Simulation summary

amorphous In-Ga-Zn oxide (In:Ga:Zn = 5:1:6), O atom (neighbours In at 2.05 Å (which has 5 O), In at 2.15 Å (5 O), In at 2.31 Å (6 O), In at 2.54 Å (6 O); 2.59 Å from the defect) at an O vacancy (charge +2; the missing O was bonded to 3 In and 1 Zn; nearest metals In at 2.4 Å, In at 2.5 Å, Zn at 2.7 Å, In at 2.9 Å and Zn at 3.1 Å), 1 eV broadening, energy scale calibrated to ZnO's measured peak
functional: r2SCAN with a full core hole
remark: not checked against measurements; a learned potential made the glass
peak cross-section of the O K-edge absorption (1st of 2 peaks): 0.84 Mb
peak cross-section of the O K-edge absorption (2nd of 2 peaks): 0.71 Mb

tetragonal (P42/nmc) ZrO2 with Sc on 3.12% of the cation sites and F on 1.56% of the anion sites, stress-free, one quasi-random Zr31ScO63F cell
functional: r2SCAN+rVV10
remark: not checked against measurements
mean optical permittivity: 5.06

otherwise H-covered Si(001) with a (2×1) reconstruction, reaction SiH3CH3(g) → SiH3* + CH3* (dissociative adsorption; SiH3 goes to the Ge atom and CH3 to the Si atom) at the two atoms of one dimer (bare Si and bare Ge), surface supercell of 2.36 nm²
functional: rev-vdW-DF2//r2SCAN+rVV10
remark: r2SCAN+rVV10 missed its lab check on barriers
activation barrier (from the adsorbed state): 1.36 eV
transition-state energy (relative to the separated reactants): 0.84 eV
reverse barrier: 2.77 eV
overall barrier (largest rise from any state to a later one): 1.36 eV

Ba3Al2Sn2 (Immm), r2SCAN structure, axes a < b < c
functional: GGA-PBEsol
ballistic conductance per area (across the (111) plane): 0.203 ×10¹⁵ S/m²

amorphous mixed oxide of indium, gallium and zinc in the atomic proportions 1:2:1, O atom (bonded to 1 In, 1 Ga and 1 Zn at 1.80 to 2.06 Å), defect-free quenched configuration #3
functional: HSE06 on r2SCAN geometries
remark: such values missed their lab check; a learned potential made the glass
quadrupole coupling C_Q of ¹⁷O: 5.44 MHz

supported Ru_6 cluster on bare β-phase Mo2N(001), most favorable adsorption geometry found, cluster unreacted with the surface
functional: RPBE
remark: the same calculation in r2SCAN+rVV10 missed its lab check; a larger cell may hold a lower, longer shape
energy per atom relative to the bulk metal: 1.15 eV
binding energy per atom against free atoms (positive if bound): 4.83 eV

pristine monoclinic HfO2(-111), surface Hf atom (bonded to 6 O, and to F of the adsorbate; 0.9 Å below the adsorbate-free surface's top heavy atom; one of 2 alike) beside reacted hexafluorobutadiene (split into C4F5 (on Hf and O) and F (on Hf)), θ = 0.76 nm⁻²
functional: r2SCAN ΔSCF on r2SCAN+rVV10 geometries
remark: its lab check passed, but had no case like this; other products may be lower; less sure for a transition metal in a compound
core-level Hf 4f7/2 binding-energy shift (relative to the substrate's own line): 0.16 eV
initial-state part of the Hf 4f7/2 shift (relative to the substrate's own line): -0.09 eV
final-state (screening) part of the Hf 4f7/2 shift (relative to the substrate's own line): 0.25 eV

isolated neutral Sb–Lu atom pair, unrestricted formalism, lowest electronic state obtained
functional: scalar-relativistic PBE0
remark: unlike r2SCAN's
net number of unpaired spins (1.4 Å apart): 0.00